Crystal, Symmetry, Case, Functional, Remark, Result
extra Au atom in OSG (SiCOH) with a methyl group on every Si, -, "in charge state +1, E_F = (E_VBM + E_CBM)/2, averaged over the most favourable site per cell", PBEsol on r²SCAN geometries, not checked against measurements; the glass is a bond-switching model, dissolution energy relative to bulk Au 3.37 eV; incorporation energy relative to an isolated Au atom -0.36 eV
zirconium mononitride, Fm-3m, interstitial rhenium atom (Re_i), r2SCAN, not checked against measurements, "dissolution energy of Re, referenced to bulk Re 10.05 eV"
niobium mononitride, P-6m2, "substitutional cadmium impurity at the niobium site (Cd_Nb), chemical potentials bounded by the elemental phases or spontaneous vacancy formation, competing compounds not considered", optB86b-vdW on r²SCAN geometries, not checked against measurements; a structure wasn't relaxed in its final electronic state, "solution energy of Cd under Nb-rich conditions, relative to bulk Cd 5.17 eV; solution energy of Cd under N-rich conditions, relative to bulk Cd 2.50 eV"
niobium subnitride, P-31m, substitutional chromium impurity at the niobium site (Cr_Nb), RPBE on r²SCAN geometries, not checked against measurements, "Cr impurity formation energy, referenced to bulk Cr and bulk Nb 1.39 eV"
zirconium disilicide, Cmcm, "substitutional tungsten impurity at the zirconium site (W_Zr), chemical potentials bounded by the elemental phases or spontaneous vacancy formation, competing compounds not considered", RPBE on r²SCAN geometries, not checked against measurements, "solution energy of W under Zr-rich conditions, relative to bulk W 2.49 eV; solution energy of W under Si-rich conditions, relative to bulk W 0.83 eV"
tantalum monocarbide, Fm-3m, substitutional antimony impurity at the tantalum site (Sb_Ta), r2SCAN, not checked against measurements, "Sb impurity formation energy, referenced to bulk Sb and bulk Ta 6.47 eV"
OsAl, Pm-3m, "substitutional silver impurity at the osmium site (Ag_Os), chemical potentials bounded by the elemental phases or spontaneous vacancy formation, competing compounds not considered", r2SCAN, not checked against measurements, "solution energy of Ag under Os-rich conditions, relative to bulk Ag 0.54 eV; solution energy of Ag under Al-rich conditions, relative to bulk Ag -0.35 eV"
extra Sc atom in amorphous sp²-bonded BN, -, "in charge state +3, E_F = (E_VBM + E_CBM)/2, averaged over the most favourable site per cell", PBEsol on r²SCAN geometries, not checked against measurements; the glass is a bond-switching model; the glass settled further in some cells, dissolution energy relative to bulk Sc -0.51 eV; incorporation energy relative to an isolated Sc atom -5.04 eV
Ni2Al3, P-3m1, "V_Ni–I complex, I with 4 Ni and 5 Al neighbors, one Al leaving its site to form the antisite Al_Ni, incl. vacancy formation, μ_I from HI consumed and H2 released, μ_Ni from pure Ni", PBEsol on rescaled r²SCAN geometries, not checked against measurements, solution energy E_sol excluding zero-point energy 4.67 eV; zero-point-corrected dissolution energy (zero-point term from r²SCAN) 4.69 eV
PtAl2, Fm-3m, "interstitial Ar, most stable site, Ar takes a site of Pt and pushes that atom out, Ar next to 8 Al and 1 Pt, host Pt displaced off the lattice sites, Ar taken from Ar gas", r2SCAN, "not checked against measurements; the lowest interstitial has a host atom off its site, which may take a high barrier to reach; in the undisturbed crystal it would dissolve less, bind to vacancies much more strongly and perhaps move faster", solution energy E_sol excluding zero-point energy 4.70 eV; dissolution energy including zero-point vibrational energy 4.73 eV
ditantalum carbide, P-3m1, substitutional bismuth impurity at the tantalum site (Bi_Ta), optB86b-vdW on r²SCAN geometries, not checked against measurements, "Bi impurity formation energy, referenced to bulk Bi and bulk Ta 5.13 eV"
Ni_i in amorphous Ta2O5, -, "in charge state +1, E_F = (E_VBM + E_CBM)/2, averaged over the most favourable site per cell", HSE06 on r²SCAN geometries, not checked against measurements; a learned potential made the glass, incorporation energy relative to an isolated Ni atom -3.87 eV